DFT results

Within rev-vdW-DF2, SnGe3Se4 [Pm] is found to have a mean bond length between the Se site and its 3 nearest neighbours of 2.658 Å. Within PET-MAD-S 1.6 (machine-learned potential), Ti3Mo5 [C2/m] is found to have a formation energy per atom of -0.12 eV per atom. Within DFT-PBEsol, CoNiSi4 [R-3m] is found to have a unit-cell parameter a of 3.769 Å, a c-axis lattice parameter of 18.51 Å, a D_calc of 5.032 g/cm³ and an average nearest-neighbour interatomic distance of 2.291 Å. NbSe2Br2 [C2/m] (+3.6% (001) biaxial strain) was studied in PBE+D3(BJ) (remark: doubtful), where its ε(0) equals 8.7. Within MACE-MPA-0 (machine-learned potential), ordered Ba0.5Sr0.5RuO3 [Amm2] (-0.75% (100) biaxial strain) is found to have an energy difference ΔE with respect to the unstrained lattice of 1.105 meV/atom and an average in-plane normal stress (+ tensile, − compressive) of -1.785 GPa. ordered Sn0.75Ge0.25O2 [P2] was studied in DFT-PBE (remark: doubtful), where its direction-averaged hole mass m_h (harmonic mean) equals 0.669 mₑ. Within DFT-PBEsol, Ca3HfCAs2 [P-6m2] is found to have a formation energy per atom of -0.51 eV per atom. Within HSE06@PBE, ordered In0.5Ga0.5S0.5Se0.5 [P3m1] (+3% (0001) biaxial strain) is found to have a calculated E_g^dir of 0.691 eV.